{"formula": "galena (lead(II) sulfide)", "sg": "Fm-3m, No. 225", "xc": "rev-vdW-DF2", "hole effective mass (harmonic mean over directions) [m_e]": 0.132, "experiment": "hole mass 0.1 m_e"}
{"formula": "Fe2TeSeS2", "sg": "Pm, No. 6", "case": "superlattice period 1 + 1", "xc": "GGA-PBEsol", "remark": "doubtful: the gap is so narrow that the bands may be inverted", "hole effective mass (harmonic mean over directions) [m_e]": 0.679}
{"formula": "ordered CsI0.5Br0.5", "sg": "P4/mmm, No. 123", "case": "superlattice period 1 + 1", "xc": "AM05", "hole effective mass (harmonic mean over directions) [m_e]": 0.869, "Hill-averaged shear modulus G_H [GPa]": 6.13, "Hill-averaged Young's modulus [GPa]": 15.38, "isotropic Poisson ratio (VRH)": 0.255, "longitudinal acoustic velocity (polycrystalline average) [km s⁻¹]": 2.079, "transverse elastic wave velocity in the polycrystal [km s⁻¹]": 1.193}
{"formula": "WMoSe2S2", "sg": "P-6m2, No. 187", "case": "superlattice period 2 + 2", "xc": "rev-vdW-DF2", "hole effective mass (harmonic mean over directions) [m_e]": 0.754}
{"formula": "MoTeSe", "sg": "R3m, No. 160", "xc": "LDA (VWN)", "hole effective mass (harmonic mean over directions) [m_e]": 1.055}
{"formula": "Hf2GeSiO8", "sg": "I-4, No. 82", "xc": "rSCAN", "remark": "doubtful", "hole effective mass (harmonic mean over directions) [m_e]": 1.503}
{"formula": "wurtzite aluminum arsenide", "xc": "GGA-PBE", "hole effective mass (harmonic mean over directions) [m_e]": 0.276}
{"formula": "In2Al2SbAs2P", "sg": "Pmm2, No. 25", "case": "superlattice period 3 + 3", "xc": "GGA-PBE", "remark": "doubtful: the gap is so narrow that the bands may be inverted", "hole effective mass (harmonic mean over directions) [m_e]": 0.107}